crystal & symmetry & method & lattice parameter along the a axis [Å] & unit cell dimension b [Å] & lattice parameter c [Å] \\
\hline
Al$_4$AsP$_3$ & Amm2 & DFT (LDA) & 3.885 & 7.769 & 10.98 \\